Simulation summary

a-AlOF, reaction Al* + F* + SiI4(g) → AlI* + SiFI3(g) at a top Al atom (originally bonded to 4 F and 2 O), for a reconstructed variant of the surface, lateral cell area 1.39 nm²
functional: rev-vdW-DF2//r²SCAN+rVV10
remark: not checked against measurements; one site of one small amorphous model
energy of reaction for ligand uptake: -0.14 eV

the gas-phase reaction Al(CH3CH(CH3)O)(CH3)2 + HOSiH2OSiH2OH → Al(OSiH2OSiH2OH)(CH3CH(CH3)O)(CH3) + CH4, path: direct proton transfer from the second OH; second reactant: a molecular model of a pair of neighbouring silanols; surface modeled: silica
functional: transition-state theory with Eckart tunneling on PW6B95-D3(BJ)//ωB97X-D3(BJ)
remark: not checked against measurements; overstated, as the saddle lies below the reactants
log10(k<sub>∞</sub>/cm³ molecule⁻¹ s⁻¹) at 100 °C: -11.2
log10(k<sub>∞</sub>/cm³ molecule⁻¹ s⁻¹) at 200 °C: -12.5
log10(k<sub>∞</sub>/cm³ molecule⁻¹ s⁻¹) at 300 °C: -13.4
log10(k<sub>∞</sub>/cm³ molecule⁻¹ s⁻¹) at 400 °C: -14.0

WSi<sub>2</sub>, (3 2 -1) face, C11b structure, unreconstructed, vicinal to (110), second lowest-energy edge termination in PBEsol at midway chemical potentials, whose least coordinated atom is Si with 5 neighbours, with 1 more Si atom per period than the crystal and its terraces would have
functional: LDA on rescaled PBEsol geometries
remark: not checked against measurements
electron work function: 4.9 eV

free pair of neutral carbon and niobium atoms, lowest state found, E(AB) − E(A) − E(B)
functional: scalar-relativistic Hartree-Fock
remark: not checked against measurements
interaction potential at an internuclear distance of 0.4 Å: 996.7 eV
interaction potential at an internuclear distance of 0.45 Å: 721.7 eV
interaction potential at an internuclear distance of 0.5 Å: 536.2 eV
interaction potential at an internuclear distance of 0.6 Å: 311.6 eV
interaction potential at an internuclear distance of 0.7 Å: 184.2 eV
interaction potential at an internuclear distance of 0.8 Å: 108.2 eV

surface-hydroxylated m-ZrO<sub>2</sub>(-111) (4.5 OH_br/nm²), surface Zr atom (bonded to 6 O, and to O of the adsorbate; 1.6 Å below the adsorbate-free surface's top heavy atom; one of 2 alike) beside intact adsorbed acetylacetone (enol), surface coverage 0.75 nm⁻²
functional: PBEsol ΔSCF on r²SCAN+rVV10 geometries
remark: its lab check passed, but had no case like this; its calibration, in a metal, may not carry over; at best metastable, as a reacted form is lower; a bond of the surface opens; less sure for a transition metal in a compound
Zr 3d5/2 BE (vs. E<sub>vac</sub> of the adsorbate-free surface, one-point calibration to experiment): 185.57 eV

AlN(0001) with three NH<sub>2</sub> and one NH<sub>3</sub> per four surface Al atoms, reaction N-H* + Ru(EtCp)2 → N-Ru(EtCp)* + EtCpH (Ru(EtCp)2 = bis(ethylcyclopentadienyl)ruthenium), in-plane cell area 1.00 nm², pressure of the gas 10 Pa
functional: transition-state theory on HSE06-D3(BJ)//r²SCAN+rVV10
remark: r2SCAN+rVV10 missed its lab check on sticking probabilities; a lower path may exist; crowded by its periodic images; the polar slab has an unscreened field
lg(r<sub>net</sub> / s⁻¹) per site, competing pathways excluded, T = 150 °C: -33.9
lg(r<sub>net</sub> / s⁻¹) per site, competing pathways excluded, T = 250 °C: -27.6
lg(r<sub>net</sub> / s⁻¹) per site, competing pathways excluded, T = 350 °C: -23.2
lg(r<sub>net</sub> / s⁻¹) per site, competing pathways excluded, T = 450 °C: -20.0

c-BAs, Ru<sub>B</sub> center, charge state +1, free-carrier scattering neglected
functional: PBEsol (partly with r²SCAN force constants) + T-matrix and Boltzmann transport
remark: the same calculation in r2SCAN missed its lab check on dopants that give free carriers; from a small supercell, whose images affect the defect strongly
defect concentration at which κ<sub>latt</sub>(300 K) is 10% below its defect-free value: 6.6e+17 cm^-3
defect concentration at which κ<sub>latt</sub>(300 K) is 50% below its defect-free value: 7.3e+18 cm^-3

CoSi<sub>2</sub> (space group Fm-3m), fluorite structure, uniaxial tension along [210], all other stress components relaxed
functional: r²SCAN
remark: past the first instability in r2SCAN
smallest Christoffel matrix eigenvalue ρv² over all directions at 12.5% tensile strain: 17.6 GPa
smallest Christoffel matrix eigenvalue ρv² over all directions at 20% tensile strain: 12.5 GPa
smallest Christoffel matrix eigenvalue ρv² over all directions at 30% tensile strain: 24.9 GPa

CsCl-type RhIn, r2SCAN-relaxed structure
functional: PBEsol + Boltzmann transport with a constant mean free path
remark: not checked against measurements; the lattice has imaginary phonons at 295 K in one or more functionals
orbital magnetoresistance with the field perpendicular to the current (three-axis average, field × mean free path = 100 T nm): 0.72 %
orbital magnetoresistance with the field perpendicular to the current (three-axis average, field × mean free path = 1000 T nm): 28 %
three-axis-averaged longitudinal orbital magnetoresistance at Bλ = 100 T·nm: 0.079 %
three-axis-averaged longitudinal orbital magnetoresistance at Bλ = 1000 T·nm: 1.9 %

reaction RuBr<sub>2</sub>(CO)<sub>3</sub>(g) + e⁻ → RuBr(CO)<sub>3</sub>(g) + Br⁻(g)
functional: ωB97M-V//ωB97X-D3(BJ)
remark: not checked against measurements
thermodynamic energy threshold E<sub>thr</sub> at 0 K: -0.92 eV

the reaction AlH2(N(CH3)2)* → AlH(N(CH3)2)* + H* on Al/Ir-terminated IrAl(110)
functional: harmonic transition-state theory on optB88-vdW//rev-vdW-DF2
remark: the same calculation in rev-vdW-DF2 missed its lab check on barriers
log10 of the reactive uptake coefficient per gas-surface collision at T = 300 °C: 0.0

the gas-phase dissociation MoCp2Br⁻ → MoCpBr⁻ + Cp
functional: ωB97M-V//ωB97X-D3(BJ)
remark: not checked against measurements
dissociation energy at 0 K: 3.80 eV

clean Cu(111) surface, inhibitor layer of N,N-dimethylaniline (bound by PhNMe2 → C8H10N* + ½ H2), 1.48 nm² surface unit cell
functional: optB88-vdW//r²SCAN+rVV10
remark: r2SCAN+rVV10 missed its lab check on layers' densities and losses; the full layer is unfavourable at 200 °C and 100 Pa; this layer may not form
reaction energy per added molecule from 1.3 to 2 per nm²: -0.21 eV
reaction energy per added molecule from 2 to 2.7 per nm²: 0.07 eV

Cu-substituted Mo(111) (one host atom replaced in the top layer)
functional: rev-vdW-DF2
remark: this method missed its lab check on pure metals
substitution energy of Cu for Mo relative to bulk Cu and bulk Mo: -0.27 eV

amorphous In-Ga-Zn oxide (In:Ga:Zn = 1:1:4), In atom (bonded to 6 O; 2.13 Å from the defect) at an O vacancy holding one H (charge -1; as H on metal; the missing O was bonded to 4 Zn; nearest metals Zn at 1.5 Å, Zn at 1.7 Å, In at 2.1 Å, Zn at 2.7 Å and Zn at 3.3 Å)
functional: r²SCAN
remark: not checked against measurements; a learned potential made the glass; it may ionize in a larger cell; metals trap two of the electrons, and in HSE06 such forms are almost never as stable as charge +1; without the cell's charged background, about 0.2 eV higher per unit of positive charge; with the core hole its sign may differ
initial-state In 1s core-level shift (CLS) from the mean In binding energy in the defect-free film: 0.16 eV
initial-state indium 1s core-electron binding energy minus that of the same atom without the defect: -0.11 eV

Cl in place of O in a stack of (001) monoclinic HfO<sub>2</sub> between (001) Ti<sub>3</sub>AlC electrodes, N = 7.5×10¹³ cm⁻², 2.2 Å from the electrode's outermost plane at interface 1, site with 2 Hf and 1 Ti bonds
functional: HSE
remark: one site in one model; the defect moves or rebonds away from this site; run without spin
defect-to-electrode electron transfer (Bader charge analysis): 0.05
QTAIM atomic charge of Cl: -0.97 e

amorphous 1:3:2 indium-gallium-zinc oxide, Zn atom (neighbours O at 1.84, 1.89 and 1.95 Å; nearest metal Ga at 2.91 Å; 2.4 Å from the defect) at an O vacancy (charge +2; the missing O was bonded to 1 Ga and 2 Zn; nearest metals Zn at 2.4 Å, Zn at 2.6 Å, Ga at 2.8 Å, Ga at 3.4 Å and Ga at 3.4 Å)
functional: r²SCAN ΔSCF
remark: not checked against measurements; a learned potential made the glass; without the cell's charged background, about 0.2 eV higher per unit of positive charge
Zn 2p XPS binding energy shift vs. the mean over Zn atoms in the defect-free film: 0.36 eV

low-density a-InGaZnO<sub>4</sub> (ρ = 5.24 g/cm³), In atom (neighbours O at 2.08, 2.09, 2.13, 2.24, 2.38 and 2.64 Å; nearest metal Zn at 2.85 Å; 5.76 Å from the defect) at an O vacancy holding one H (charge 0; as H on metal; the missing O was bonded to 1 In, 1 Ga and 1 Zn; nearest metals Ga at 1.9 Å, Zn at 2.3 Å, In at 2.3 Å, Zn at 2.7 Å and In at 3.2 Å)
functional: HSE06 on r²SCAN geometries
remark: not checked against measurements; a learned potential made the glass; it may ionize in a larger cell; this method's Ga and In couplings were 30 to 70% too small in two measured radicals; the isotropic part lacks core polarization; this form is never the stable one in HSE06
isotropic hyperfine parameter a for In-115: 62.7 MHz
principal value of A(¹¹⁵In) with the smallest magnitude: 62.0 MHz
intermediate-magnitude principal value of the ¹¹⁵In hyperfine tensor: 62.1 MHz
¹¹⁵In hyperfine coupling tensor principal component (largest in magnitude): 64.1 MHz

gaseous TaF4(NCO), name: tetrafluoro(isocyanato)tantalum
functional: binary-encounter-Bethe (BEB) theory on Hartree-Fock orbitals with an ωB97M-V threshold
remark: not checked against measurements; Hartree-Fock's electronic state may differ from DFT's
total ionization cross section at an incident electron energy of 15 eV: 0.223 Å²
total ionization cross section at an incident electron energy of 20 eV: 1.04 Å²
total ionization cross section at an incident electron energy of 30 eV: 4.26 Å²
total ionization cross section at an incident electron energy of 50 eV: 7.88 Å²
total ionization cross section at an incident electron energy of 70 eV: 9.51 Å²
total ionization cross section at an incident electron energy of 100 eV: 10.3 Å²

monoclinic HfO2 (space group P21/c), B on Hf's site, net spin 2 μB at charge +1 and 1 μB at charge 0
functional: DD-r²SCAN
remark: it has rearranged away from the named sites; the same atoms are lower as another defect
ΔQ (+1/0): 3.48 amu^½ Å
ΔR<sub>max</sub> between charge states +1 and 0: 0.15 Å

amorphous 2:1:3 indium-gallium-zinc oxide, O atom (neighbours Zn at 1.93 Å (which has 4 O), Zn at 1.96 Å (4 O), Zn at 2.00 Å (4 O), In at 2.29 Å (5 O); 2.48 Å from the defect) at an O vacancy (charge +2; the missing O was bonded to 1 In, 1 Ga and 2 Zn; nearest metals Zn at 2.1 Å, Zn at 2.1 Å, In at 2.4 Å, Ga at 2.6 Å and In at 3.0 Å)
functional: HSE06 ΔSCF on r²SCAN geometries
remark: not checked against measurements; a learned potential made the glass; without the cell's charged background, about 0.2 eV higher per unit of positive charge
O 1s XPS binding energy shift vs. the mean over O atoms in the defect-free film: 0.41 eV

amorphous In-Ga-Zn oxide (In:Ga:Zn = 1:3:6), O atom (neighbours Zn at 1.91 Å (which has 3 O), Zn at 1.96 Å (5 O), In at 2.08 Å (4 O); 2.77 Å from the defect) at an O vacancy (charge 0; the missing O was bonded to 1 In, 1 Ga and 2 Zn; nearest metals Ga at 1.7 Å, Zn at 1.7 Å, Zn at 1.9 Å, In at 2.8 Å and Ga at 3.5 Å)
functional: r²SCAN with a full core hole
remark: such values missed their lab check; a learned potential made the glass
E<sub>onset</sub>(with defect) − E<sub>onset</sub>(without defect) for the same atom's O K-edge absorption: -0.49 eV
O K-edge XANES centroid shift (same atom, with defect minus without): 0.25 eV

W/Si/W sandwich with bcc (110) leads and an Si coverage of 3.5 atoms/nm², stacking from bottom to top, close-packed rows parallel
functional: r²SCAN
remark: this method missed its lab check; an idealized interface; the parted faces rebuild
work of separation W<sub>sep</sub> at the weakest plane: 6.07 J/m2

electron-impact fragmentation of ZnBr<sub>2</sub> gas into the cation ZnBr⁺ and the atomic anion Br⁻
functional: ωB97M-V//ωB97X-D3(BJ)
remark: not checked against measurements
thermodynamic energy threshold E<sub>thr</sub> at 0 K: 9.19 eV

Al<sub>3</sub>Sc (space group Pm-3m), one H atom captured by the Al monovacancy, 1 Al and 2 Sc around the hydrogen atom
functional: r²SCAN
remark: not checked against measurements
interstitial H–vacancy binding energy without zero-point correction (positive = attractive): 0.64 eV
E<sub>b</sub> of interstitial H to the vacancy (with ZPE, E<sub>b</sub> > 0 for attraction): 0.66 eV

gaseous CoMe(CO)2⁺, doublet, cation of: dicarbonyl(methyl)cobalt
functional: r²SCAN-D4//ωB97X-D3(BJ)
remark: a ground state's spin is unsure
ΔE<sub>el</sub>(doublet → quartet): 0.34 eV

O adatom on clean TaC(100), coverage of 0.78 nm⁻²
functional: r²SCAN+rVV10
remark: a bond of the surface opens
Bader charge on the adsorbate (net, positive for electron loss): -0.99 e
change in surface work function due to the adsorbate: 0.62 eV
absolute net spin population of the adsorbate from Hirshfeld analysis: 0.00 Bohr magnetons

H2S adsorbed on bare MgO(100), coverage 0.71 per nm², intact
functional: r²SCAN+rVV10
remark: at best metastable, as a reacted form is lower in r2SCAN+rVV10
shortest interfacial S-Mg bond, adsorbate S to substrate Mg: 2.85 Å
shortest H···O hydrogen-bond distance (adsorbate S-H donor): 1.72 Å
largest S-H bond length change, adsorbed minus free molecule: 0.070 Å

Al<sub>3</sub>Zr (space group I4/mmm), vacancy-mediated Zr self-diffusion jump, tetragonal D0_23 cell, hop length 4.09 Å, hop vector (0, 0, -0.24) in units of the lattice vectors a, b, c
functional: r²SCAN
remark: not checked against measurements; may depend on the cell's size; the crystal distorts easily, so it may depend on the cell; another atom leaves its site on the way
migration energy E<sub>m</sub>: 5.94 eV

the reaction Al(CH3)2F* → Al(CH3)2* + F* on Al-terminated Al3Ta(110)
functional: rev-vdW-DF2
remark: this method puts whole depositions too far uphill
reaction energy with each species adsorbed separately: 0.64 eV

an O vacancy near the interface of Hf0.5Zr0.5O2/SiO2 on Si(001), 4.7 Å into the amorphous Hf0.5Zr0.5O2 from interface 3, the second interface of SiO2 with Hf0.5Zr0.5O2, at a site bonded to 2 Hf + 1 Zr, Fermi level at the VBM of Si, against O2 molecules
functional: HSE
remark: one site in one model; not checked against measurements
formation energy for a defect charge of 0: 6.39 eV

corundum (Al<sub>2</sub>O<sub>3</sub>), H<sub>i</sub> center, charge 0, spin 1/2, about S6 symmetry, nucleus: Al with 6 O at 1.89 to 1.97 Å and 1 H at 1.93 Å, 1.93 Å from the atom with the most spin, mean of 2 alike
functional: r²SCAN on HSE06 geometries
remark: this charge is never the stable one; the isotropic part lacks core polarization
isotropic hyperfine parameter a for ²⁷Al: -27.7 MHz
axial part b of the aluminum-27 hyperfine interaction (A∥ = A<sub>iso</sub> + 2b): 2.69 MHz